r2SCAN+U predicts that CoMnTc2O6 (space group R3) has a calculated band gap of 1.45 eV.

DFT-HSE06 predicts that WTeSe (space group Cm) has a calculated band gap of 1.42 eV.

G0W0 with spin-orbit coupling gives RbSbSe2 (space group P-1) a calculated band gap of 2.61 eV.

DFT-r2SCAN gives Cd2SnBi2 (space group P-3m1) a calculated band gap of 0.00 eV.

DFT-PBE gives MgCu2-type PrNi2 (remark: 4f levels left out) a calculated band gap of 0.00 eV.

DFT-r2SCAN gives Rh11Pt7B2 (space group Pm) a calculated band gap of 0.00 eV.

DFT-r2SCAN gives Ta2FePtSn2 (space group P-4m2) a calculated band gap of 0.75 eV.

DFT-HSE06 gives MgBe2BP2O8(PO4) (space group P1) a calculated band gap of 7.54 eV.

DFT-HSE06 gives Li2AgAs (space group F-43m) a calculated band gap of 0.33 eV.

DFT-HSE06 predicts that LiMnFeF6 (space group R3) has a calculated band gap of 3.36 eV.

optB86b-vdW gives PdPtI4 (space group C2/c) a calculated band gap of 0.74 eV.

DD-r2SCANH with spin-orbit coupling predicts that NaSrCuC4 (space group R3m) has a calculated band gap of 5.02 eV.